| Crystal | Space group | Functional | Atomic volume [Å³/atom] |
|---|---|---|---|
| Cu<sub>2</sub>ZnIn<sub>2</sub>Se<sub>4</sub>S | Cm | HSE12s+SOC | 23.9 |
| SnSi3S8 | P-4 | r²SCAN | 23.8 |